HSE06 gives Au4SnSb in P4mm a N(E) within ~0.2 eV of EF of 0.286 states/eV per atom.
MS0 predicts that cubic perovskite SrNbO3 in Pm-3m (at 10 GPa) has a N(E) within ~0.2 eV of EF of 0.223 states/eV per atom.
r²SCAN predicts that Ru2Co4Ag in R3m (on the lattice of Ru2Co4Cu) has a N(E) within ~0.2 eV of EF of 0.949 states/eV per atom, a DOS spin polarization near EF of -28.53 % and a max. atomic spin moment ms of 1.882 μ_B.
r²SCAN+rVV10 predicts that VTe2 in P-3m1 has a N(E) within ~0.2 eV of EF of 0.729 states/eV per atom, a Fermi-surface average of vF of 2.453 10⁵ m/s, a DOS spin polarization near EF of 73.39 % and a max. atomic spin moment ms of 1.641 μ_B.
GGA-PBEsol gives LiRu3C in Pm-3m (on the lattice of LiFe3C) a N(E) within ~0.2 eV of EF of 0.980 states/eV per atom, a shear modulus (VRH average) of 184.4 GPa, a Young's modulus E in the Hill approximation of 492.3 GPa, a single-crystal elastic constant C11 of 963.7 GPa, a single-crystal elastic constant C12 of 261.4 GPa and a single-crystal elastic constant C44 of 116.2 GPa.
LDA predicts that VGe2 in I4/mmm has a N(E) within ~0.2 eV of EF of 0.420 states/eV per atom, a Fermi-surface average of vF of 4.928 10⁵ m/s, a shear modulus (VRH average) of 117.5 GPa, a Young's modulus E in the Hill approximation of 279.1 GPa, a single-crystal elastic constant C11 of 238.9 GPa and a single-crystal elastic constant C12 of 127.0 GPa.
GGA-PBEsol predicts that Ca2WInO6 in Fm-3m (on the lattice of Ba2WInO6) (remark: doubtful: the average over energy may be far from the value at the Fermi level itself, and can even change the other way) has a N(E) within ~0.2 eV of EF of 0.726 states/eV per atom.
AM05 gives HfCu4Zn in F-43m (-1.5% uniaxial strain along [110]) a N(E) within ~0.2 eV of EF of 0.196 states/eV per atom.